First-principles data

Compound; Space group; System; Theory; Formation energy [eV/atom]
ordered TaVGe₀.₅Si₀.₅; P4mm; -; PBEsol; -0.5
Mg3Cd3SeSTe4; Cm; 1 + 1 superlattice; r2SCAN; -0.9